DFT results

[r²SCAN] Ti3VSi2N2 (P-3m1): volumetric mass density = 4.835 g/cm^3, average nearest-neighbor distance = 2.201 angstrom, unit-cell edge length a = 2.969 angstrom, c lattice constant = 25.08 angstrom, avg. NN distance at the Si site (12 neighbors) = 2.791 angstrom
[HSE] PdBa2S (#74): volumetric mass density = 5.073 g/cm^3, average nearest-neighbor distance = 3.212 angstrom, unit-cell edge length a = 9.117 angstrom, unit cell dimension b = 12.93 angstrom, c lattice constant = 9.174 angstrom
[r²SCAN] Cd2OSe (#129): volumetric mass density = 6.985 g/cm^3, average nearest-neighbor distance = 2.337 angstrom, unit-cell edge length a = 4.286 angstrom, c lattice constant = 8.279 angstrom, mean first-shell distance at the Cd site = 2.257 angstrom
[HSE06+D3] YSeCl (#59): volumetric mass density = 3.853 g/cm^3, average nearest-neighbor distance = 2.711 angstrom, unit-cell edge length a = 4.044 angstrom, unit cell dimension b = 5.608 angstrom, c lattice constant = 7.728 angstrom, avg. NN distance at the Se site (4 neighbors) = 2.843 angstrom
[r²SCAN] Ni5V (#12): volumetric mass density = 8.889 g/cm^3, average nearest-neighbor distance = 2.449 angstrom, unit-cell edge length a = 7.893 angstrom, unit cell dimension b = 3.458 angstrom, c lattice constant = 4.984 angstrom, lattice angle β of the conventional cell = 108.9 degrees
[r²SCAN] Li3MgRe2Pd18 (I4mm): volumetric mass density = 11.04 g/cm^3, average nearest-neighbor distance = 2.702 angstrom, unit-cell edge length a = 5.482 angstrom, c lattice constant = 23.34 angstrom, avg. NN distance at the Re site (12 neighbors) = 2.715 angstrom
[GGA-PBEsol] CoTa15 (#65): volumetric mass density = 16.76 g/cm^3, average nearest-neighbor distance = 2.781 angstrom, unit-cell edge length a = 6.507 angstrom, unit cell dimension b = 9.235 angstrom, c lattice constant = 9.147 angstrom, avg. NN distance at the Ta site (8 neighbors) = 2.818 angstrom
[r²SCAN+rVV10] C6H18F2N2Pd (C2/m): volumetric mass density = 2.006 g/cm^3, average nearest-neighbor distance = 1.172 angstrom, unit-cell edge length a = 8.199 angstrom, c lattice constant = 7.280 angstrom, lattice angle β of the conventional cell = 95.36 degrees
[r²SCAN] Co7Mo3W2Ta (#160): volumetric mass density = 12.29 g/cm^3, average nearest-neighbor distance = 2.488 angstrom, unit-cell edge length a = 4.757 angstrom, c lattice constant = 25.84 angstrom, avg. NN distance at the Ta site (14 neighbors) = 2.805 angstrom
[GGA-PBEsol] CsRbMg2SbP (P-3m1): volumetric mass density = 3.371 g/cm^3, average nearest-neighbor distance = 3.053 angstrom, unit-cell edge length a = 4.621 angstrom, c lattice constant = 22.36 angstrom, avg. NN distance at the Mg site (3 neighbors) = 2.668 angstrom
[GGA-PBEsol] GaSeF (P63mc): volumetric mass density = 5.864 g/cm^3, average nearest-neighbor distance = 2.403 angstrom, unit-cell edge length a = 3.896 angstrom, avg. NN distance at the Ga site (3 neighbors) = 2.358 angstrom
[HSE] KAuC2N2 (R-3m): volumetric mass density = 3.211 g/cm^3, average nearest-neighbor distance = 1.586 angstrom; vs lab value: KAuC2N2 (R-3): density = 3.45 g/cm³ (298 K)
[r²SCAN] SnCdSb2 (#38): volumetric mass density = 5.595 g/cm^3, average nearest-neighbor distance = 2.805 angstrom, unit-cell edge length a = 9.319 angstrom, unit cell dimension b = 9.225 angstrom, c lattice constant = 13.11 angstrom
[GGA-PBEsol] RhLi2Rb2O4 (#12): volumetric mass density = 5.148 g/cm^3, average nearest-neighbor distance = 2.088 angstrom, unit-cell edge length a = 11.88 angstrom, unit cell dimension b = 3.285 angstrom, c lattice constant = 6.104 angstrom, lattice angle β of the conventional cell = 107.8 degrees
[r²SCAN] Cu4Pt3Co (#12): volumetric mass density = 14.17 g/cm^3, average nearest-neighbor distance = 2.602 angstrom, unit-cell edge length a = 17.07 angstrom, unit cell dimension b = 2.692 angstrom, c lattice constant = 4.598 angstrom, lattice angle β of the conventional cell = 94.84 degrees
[GGA-PBEsol] ZrFe2SrO6 (#123): volumetric mass density = 6.279 g/cm^3, average nearest-neighbor distance = 1.999 angstrom, unit-cell edge length a = 3.706 angstrom, c lattice constant = 7.441 angstrom, avg. NN distance at the Fe site (6 neighbors) = 1.871 angstrom
[r²SCAN] Hf3Ba4Te10 (#139): volumetric mass density = 6.277 g/cm^3, average nearest-neighbor distance = 3.000 angstrom, unit-cell edge length a = 5.605 angstrom, c lattice constant = 39.76 angstrom, mean first-shell distance at the Te site = 2.831 angstrom
[r²SCAN] Ta4VFe (C2/m) (remark: doubtful): volumetric mass density = 14.36 g/cm^3, average nearest-neighbor distance = 2.689 angstrom, unit-cell edge length a = 10.17 angstrom, unit cell dimension b = 3.165 angstrom, c lattice constant = 6.297 angstrom, lattice angle β of the conventional cell = 108.5 degrees
[HSE] ordered MgPbS0.5Se1.5 (#156): volumetric mass density = 4.870 g/cm^3, average nearest-neighbor distance = 2.666 angstrom, unit-cell edge length a = 4.305 angstrom, c lattice constant = 15.55 angstrom, avg. NN distance at the Pb site (4 neighbors) = 2.913 angstrom
[r²SCAN] PtCo4WNb2 (#47): volumetric mass density = 12.55 g/cm^3, average nearest-neighbor distance = 2.573 angstrom, unit-cell edge length a = 3.727 angstrom, unit cell dimension b = 3.800 angstrom, c lattice constant = 7.481 angstrom, avg. NN distance at the Pt site (12 neighbors) = 2.719 angstrom
[r²SCAN] Cd2Zr5C3 (#166): volumetric mass density = 6.864 g/cm^3, average nearest-neighbor distance = 2.472 angstrom, unit-cell edge length a = 3.340 angstrom, c lattice constant = 53.86 angstrom, avg. NN distance at the Cd site (12 neighbors) = 3.276 angstrom
[GGA-PBEsol] Sn3Zn3Se2Te4 (#12): volumetric mass density = 6.714 g/cm^3, average nearest-neighbor distance = 2.815 angstrom, unit-cell edge length a = 18.05 angstrom, unit cell dimension b = 4.141 angstrom, c lattice constant = 8.332 angstrom, lattice angle β of the conventional cell = 104.2 degrees
[GGA-PBEsol] Sn4ZnSeTe4 (R3m): volumetric mass density = 6.597 g/cm^3, average nearest-neighbor distance = 2.977 angstrom, unit-cell edge length a = 4.322 angstrom, c lattice constant = 52.73 angstrom, avg. NN distance at the Sn site (6 neighbors) = 3.106 angstrom
[r²SCAN+D3(BJ)] As4SO7 (#2): volumetric mass density = 3.760 g/cm^3, average nearest-neighbor distance = 1.755 angstrom, unit-cell edge length a = 6.820 angstrom, unit cell dimension b = 7.285 angstrom, c lattice constant = 8.309 angstrom, mean first-shell distance at the S site = 2.018 angstrom
[r²SCAN] Ta2RuCu (#123): volumetric mass density = 14.28 g/cm^3, average nearest-neighbor distance = 2.707 angstrom, unit-cell edge length a = 3.212 angstrom, c lattice constant = 17.80 angstrom, avg. NN distance at the Ta site (14 neighbors) = 2.892 angstrom
[GGA-PBEsol] Ru7Ir (P4/mmm): volumetric mass density = 13.42 g/cm^3, average nearest-neighbor distance = 2.639 angstrom, unit-cell edge length a = 4.543 angstrom, c lattice constant = 5.395 angstrom, mean first-shell distance at the Ru site = 2.735 angstrom
[HSE] ordered Hg0.5Mg0.5S0.25Se0.75 (#156): volumetric mass density = 5.534 g/cm^3, average nearest-neighbor distance = 2.574 angstrom, unit-cell edge length a = 4.249 angstrom, c lattice constant = 13.80 angstrom, mean first-shell distance at the Hg site = 2.636 angstrom
[r²SCAN] HfTiAu2Cu2In2 (I-4): volumetric mass density = 11.50 g/cm^3, average nearest-neighbor distance = 2.808 angstrom, unit-cell edge length a = 6.153 angstrom, c lattice constant = 14.91 angstrom, avg. NN distance at the Au site (11 neighbors) = 2.909 angstrom
[r²SCAN] Pt7Cu (Fm-3m), +2% biaxial strain in the (001) plane: volumetric mass density = 19.64 g/cm^3, average nearest-neighbor distance = 2.755 angstrom, smallest first-neighbour distance of copper = 2.755 angstrom, longest Cu bond length in the first coordination shell = 2.817 angstrom, out-of-plane strain ε⊥ for the (001) orientation = -2.556 %; vs lab value: unstrained Pt7Cu (kitagohaite, Ca7Ge type, Fm-3m): density = 19.958 g/cm³ (calculated from X-ray cell)
[GGA-PBEsol] CoAl8 (I4/mmm): volumetric mass density = 3.393 g/cm^3, average nearest-neighbor distance = 2.662 angstrom, unit-cell edge length a = 8.339 angstrom, c lattice constant = 3.868 angstrom, avg. NN distance at the Al site (12 neighbors) = 2.777 angstrom
[r²SCAN] GaAl2B2As5 (R3m): volumetric mass density = 4.494 g/cm^3, average nearest-neighbor distance = 2.234 angstrom, unit-cell edge length a = 3.764 angstrom, c lattice constant = 46.98 angstrom, avg. NN distance at the Ga site (4 neighbors) = 2.389 angstrom
[rev-vdW-DF2] Ru3Se4 (R-3m): volumetric mass density = 7.777 g/cm^3, average nearest-neighbor distance = 2.463 angstrom, unit-cell edge length a = 3.116 angstrom, c lattice constant = 47.17 angstrom, avg. NN distance at the Ru site (6 neighbors) = 2.617 angstrom